Computed values

We ran transition-state theory on r²SCAN+rVV10 (no better than guessing on published processes) on the initial uptake of HfI4 after the inhibitor butanal (100 Pa; a full layer wherever it stays) on clean (0001) surface of ruthenium in comparison with amorphous HfO₂ bearing 6.7 OH per square nanometer (10 Pa precursor partial pressure) (remark: this method missed its lab check on sticking probabilities; first steps on ideal surfaces, not a film's selectivity; one patch of a glass that a learned potential made; the limits are for a further step that takes 1 s or no time; this approach missed its lab check on selectivity; uptake on HfO2 is rough; uptake on Ru(0001) is rough) and found that its lower limit of log10 of the uptake-rate ratio Ru(0001)/HfO₂ at 350 °C is -4.4 and its maximum log10 ratio of uptake rates, Ru(0001) over HfO₂, at 350 °C (upper bound) is -3.2.